Simulation summary

titanium pyroarsenate (TiAs2O7) (space group C2/c, #15), oxygen vacancy (V_O), Wyckoff position 8f (0.24, 0.01, 0.92) / r2SCAN with HSE06 band edges (remark: further charges may be stable) / transition level above valence band (+2/0): 2.22 eV / transition level below conduction band (+2/0): 2.36 eV
Ba2ZnBi2 (space group Ibam), K on Ba's site / r2SCAN+rVV10 with HSE06 band edges / transition level above valence band (0/-1): 0.01 eV / transition level below conduction band (0/-1): 0.54 eV
barium hexathiohypodiphosphate (Ba2P2S6) (space group P2_1/c, #14), (011) face, outermost layer BaS, subsurface S, from the bulk band edges / r2SCAN+rVV10 / ionization potential: 5.86 eV
Cu2CdGeSe4 (space group Pmn21), Cd on Cu's site, in the growth that favours it most / r2SCAN with HSE06 band edges / formation energy with Fermi level in mid gap: 0.36 eV
monoclinic zirconia (space group P2_1/c, #14), carbon-hydrogen pair (C_O–H_i) / HSE06 (remark: C_O–H_i(+7) may not be converged; shallow levels aren't counted) / highest stable charge: 7 e
yttrium scandate (YScO3) (space group Ibca, #73), (011) face, outermost layer Y2Sc2O6, subsurface O, from the bulk band edges / HSE06 / ionization potential: 5.90 eV
Al8 Mo3 (space group C2/m, #12) / r2SCAN / formation energy: -0.37 eV/atom
α-beryllium oxide, fluorine-lithium pair (F_O–Li_Be) / HSE06 / binding energy (positive if they attract) (F_O(+1) + Li_Be(0) → F_O–Li_Be(+1)): 0.58 eV / binding energy (positive if they attract) (F_O(+1) + Li_Be(-1) → F_O–Li_Be(0)): 1.24 eV / binding energy (positive if they attract) (F_O(-1) + Li_Be(-1) → F_O–Li_Be(-2)): -0.25 eV
Y3Cu3Sb4 (space group I-43d), Cu vacancy / HSE06 / transition level above valence band (0/-1): 0.01 eV / transition level below conduction band (0/-1): 0.61 eV
Ba1 O7 Si2 Zn2 (space group Cmcm, #63), aluminum incorporated on the silicon sublattice (Al_Si) / r2SCAN with HSE06 band edges (remark: further charges may be stable) / transition level above valence band (0/-1): 1.74 eV / transition level below conduction band (0/-1): 3.53 eV
K2NiF4-type Sr2MnO4, (110) face, outermost layer half a plane of O, subsurface Sr2MnO2, from the bulk band edges / HSE06 / electron affinity: 4.22 eV
palladium(II) fluoride (PdF2) (space group Pa-3, #205), (111) face, outermost layer 3 F, subsurface F / r2SCAN / outer atoms move out from slab middle (F): -0.11 Å
Co1 Pt3 (space group Pm-3m, #221), (111) face, outermost layer Co1 Pt3, subsurface Co1 Pt3 / r2SCAN / surface energy: 1.73 J/m2
B2 ScAl (space group Pm-3m, #221), (111) face, outermost layer Al, subsurface Sc / r2SCAN / work function: 4.61 eV
Al1 Pt2 Zr1 (space group P6_3/mmc, #194), (10-11) face, outermost layer Al, subsurface Zr and, on the other side, outermost layer Zr, subsurface Pt / r2SCAN / mean surface energy: 2.12 J/m² / mean tensile surface stress averaged over directions: 0.5 N/m
zinc-blende CdTe (space group F-43m), P on Te's site, in the growth that favours it most / r2SCAN+rVV10 with HSE06 band edges / formation energy with Fermi level at valence band top (charge +1): 1.48 eV / formation energy with Fermi level at valence band top (charge 0): 1.23 eV / formation energy with Fermi level at valence band top (charge -1): 1.30 eV
CaCuAs (space group P63/mmc), Li on Ca's site, in the growth that favours it most / r2SCAN with HSE06 band edges (remark: Its formation energy is below zero at every Fermi level, so either the crystal takes up this defect in bulk, or a competing phase that would limit it isn't listed) / formation energy with Fermi level at valence band top (charge 0): -0.13 eV / formation energy with Fermi level at valence band top (charge -1): -0.12 eV
ErSF (space group P4/nmm), (101) surface, ending in S over F / r2SCAN (remark: 4f levels left out) / filled surface states above valence top: 0.36 eV / tensile surface stress averaged over directions: 1.8 N/m
hexagonal germanium dioxide, germanium self-interstitial (Ge_i) / r2SCAN with HSE06 band edges (remark: further charges may be stable) / zero phonon line (electron capture at charge +4): 3.79 eV / relaxation energy (electron capture at charge +4): 1.12 eV / mean phonon energy (electron capture at charge +4): 28 meV / lower bound on the Huang Rhys factor (electron capture at charge +4): 39.6 / classical barrier to nonradiative capture (electron capture at charge +4): 1.58 eV / emission peak if radiative (electron capture at charge +4): 2.67 eV
Cd1 Lu1 Ni4 (space group F-43m, #216), (111) face, outermost layer half a plane of Cd, subsurface 3 Ni / r2SCAN / work function: 4.25 eV
LaTi2Al20 (space group Fd-3m), neutral Ti vacancy, Ti-rich / r2SCAN / formation energy: 2.81 eV
Al1 Ga1 Se6 Zn3 (space group R3, #146), (11-20) face, outermost layer GaAlSe3, subsurface Zn2Se3, from the bulk band edges / HSE06 / electron affinity: 4.18 eV
zircon-type hafnium silicate, interstitial chlorine (Cl_i) diffusion, 1+ charge state / r2SCAN (remark: The lowest form's or the saddle's largest moves, in the smaller cell and then in HSE06, add up to over 0.8 Å, so HSE06's value is less sure; this method missed its lab check) / migration barrier (along [0 0 1]): 0.27 eV
La5 Pb3 (space group P6_3/mcm, #193), (10-11) face, outermost layer La, subsurface Pb / r2SCAN / outer atoms move out from slab middle (La): -0.28 Å